{"compound": "non-polar orthorhombic (Pbcn) Hf0.5Zr0.5O2 with Sc on 12.5% of the cation sites and Ta on 12.5% of the cation sites", "system": "stress-free, one quasi-random Hf12Zr12Sc4Ta4O64 cell", "method": "DFT (r2SCAN)", "remark": "not checked against measurements", "computed band gap (counting any defect levels) [eV]": 4.61}
{"compound": "wurtzite-structure AlN containing 8.33 at.% zinc and 8.33 at.% silicon relative to total cations", "system": "(0001) thin film under -2% biaxial strain, one quasirandom Al40Zn4Si4N48 supercell", "method": "HSE06 on r2SCAN+rVV10 geometries", "remark": "this method missed its lab check", "computed band gap (counting any defect levels) [eV]": 4.86}
{"compound": "wurtzite Al0.67Sc0.33N with substitutional Zn on 6.25% of cations, charge-compensated by N vacancies on 2.08% of the N sublattice", "system": "0 GPa, Al29Sc16Zn3N47 quasirandom supercell, single configuration", "method": "HSE06 on r2SCAN+rVV10 geometries", "remark": "this method missed its lab check", "computed band gap (counting any defect levels) [eV]": 2.49}
{"compound": "rock-salt-structured MgO with Mg-site Be substitution (1 in 16 f.u.)", "system": "(111) epilayer, biaxial strain +2%, SG Cm", "method": "DD-PBE0 on r2SCAN+rVV10 geometries", "remark": "not checked against measurements", "computed band gap [eV]": 7.44}
{"compound": "monolayer SnSe2 on monolayer HfSe2 in antiparallel AbC BaC stacking", "system": "stacking notation starts at the bottom, capitals mark anions, common in-plane lattice imposed on the layers", "method": "HSE06 on r2SCAN+rVV10 geometries", "remark": "not checked against measurements", "computed band gap [eV]": 1.18}
{"compound": "In-doped layered hexagonal AlN (33.3% of cation sites, layers held flat)", "system": "epitaxially strained to the (0001) plane of the wurtzite phase at +3% biaxial strain, single Al32In16N48 SQS", "method": "HSE06 on r2SCAN+rVV10 geometries", "remark": "this method missed its lab check", "computed band gap (counting any defect levels) [eV]": 2.76}
{"compound": "rutile TiO2 with 4 Ti replaced by Ta, plus 1 Ti vacancy, per 12 formula units", "system": "lowest arrangement found, stress-free, space group Pmmm", "method": "DFT (LDA)", "remark": "not checked against measurements; the rutile cell can't hold a distortion that may lower it", "computed band gap [eV]": 1.89}
{"compound": "wurtzite AlN with Li on 16.7% of the cation sites and Ta on 16.7% of the cation sites", "system": "stress-free, one quasi-random Al32Li8Ta8N48 cell", "method": "hybrid DFT (HSE06)", "remark": "this method missed its lab check", "computed band gap (counting any defect levels) [eV]": 1.83}